Simulation summary

| Compound | System | Method | Remark | P_ion (formal charges) [μC/cm2] |
|---|---|---|---|---|
| rutile TiO2/SiO2 (110) superlattice | 1 and 1 cation planes in turn, stress-free, space group Pmm2, the ideal rutile cell's axes a ≤ b | r2SCAN+rVV10 | not checked against measurements; the cell is polar, so this may be a frozen ferroelectric's response; undoped rutile TiO2 comes out much too soft | 6.4 |
| (La, Al) co-substituted perovskite SrTiO3 (1 La on Sr sites and 1 Al on Ti sites per 4 formula units) | lowest arrangement found, (110) film at 0% biaxial strain, space group P1, pseudocubic axes a ≤ b | r2SCAN+rVV10 | not checked against measurements; for one orientation of the dopants; the cell is polar, so this may be a frozen ferroelectric's response; its symmetry isn't settled; omits the quantum motion that keeps real SrTiO3 non-polar; includes local shifts around the defects | 1.1 |
| rutile TiO2 with 2 Ga for Ti and 1 Mo for Ti in 8 formula units | lowest arrangement found, stress-free, space group Imm2, the ideal rutile cell's axes a ≤ b | PBEsol | not checked against measurements; the cell is polar, so this may be a frozen ferroelectric's response; undoped rutile TiO2 comes out much too soft; includes local shifts around the defects | 12.7 |
| perovskite BaZrO3 with 4 Ca for Ba in 8 formula units | one quasi-random cell, stress-free, space group Pm, pseudocubic axes a ≤ b ≤ c | PBEsol | not checked against measurements; the perovskite cell's tilts and polarity may come from its cation order; the cell is polar, so this may be a frozen ferroelectric's response; includes local shifts around the defects | 8.0 |
| Zr-doped rutile TiO2 (1 Zr replacing Ti in 8 formula units) | (110) film at +2% biaxial strain, space group Cm, the ideal rutile cell's axes a ≤ b | PBEsol | not checked against measurements; functionals disagree on how polar it is; for one orientation of the dopants; the cell is polar, so this may be a frozen ferroelectric's response; undoped rutile TiO2 comes out much too soft; includes local shifts around the defects | 10.6 |
| perovskite BaTiO3 | (001) film clamped to the lattice of SrRuO3, space group P4mm, pseudocubic axes a ≤ b | r2SCAN+rVV10 | not checked against measurements; the cell is polar, so this may be a frozen ferroelectric's response | 27.6 |
| perovskite SrTiO3 with 3 Ba for Sr in 4 formula units | lowest arrangement found, (001) film clamped to the lattice of SrMoO3, space group Pm, pseudocubic axes a ≤ b | r2SCAN+rVV10 | not checked against measurements; for one orientation of the dopants; the cell is polar, so this may be a frozen ferroelectric's response; omits the quantum motion that keeps real SrTiO3 non-polar; includes local shifts around the defects | 20.7 |
| anatase cell of 8 TiO2 units with 4 of its titanium atoms replaced by zirconium | one quasi-random cell, stress-free, space group P21, the ideal anatase cell's axes a ≤ b | r2SCAN+rVV10 | not checked against measurements; functionals disagree on how polar it is; the cell is polar, so this may be a frozen ferroelectric's response; includes local shifts around the defects | 3.3 |
| Zr-doped rutile TiO2 (6 Zr replacing Ti in 8 formula units) | one quasi-random cell, stress-free, space group Cm, the ideal rutile cell's axes a ≤ b | PBEsol | not checked against measurements; the cell is polar, so this may be a frozen ferroelectric's response; undoped rutile TiO2 comes out much too soft; includes local shifts around the defects | 8.6 |
| TiO2:Be (anatase, 1 Be_Ti and 1 Be_int in 16 formula units) | lowest arrangement found, stress-free, space group P1, the ideal anatase cell's axes a ≤ b | r2SCAN+rVV10 | not checked against measurements; the cell is polar, so this may be a frozen ferroelectric's response; includes local shifts around the defects | 12.3 |
| 4-formula-unit SrTiO3 perovskite supercell with 1 Zr substituted for Ti | (001) film clamped to the lattice of SrMoO3, space group P1, pseudocubic axes a ≤ b | PBEsol | not checked against measurements; for one orientation of the dopants; the cell is polar, so this may be a frozen ferroelectric's response; omits the quantum motion that keeps real SrTiO3 non-polar; includes local shifts around the defects | 17.0 |
| rutile cell of 16 TiO2 formula units with 2 Ti replaced with Al and 1 O atom removed | lowest arrangement found, (110) film at 0% biaxial strain, space group Cm, the ideal rutile cell's axes a ≤ b | PBEsol | not checked against measurements; functionals disagree on whether it's polar; for one orientation of the dopants; the cell is polar, so this may be a frozen ferroelectric's response; undoped rutile TiO2 comes out much too soft; includes local shifts around the defects | 10.4 |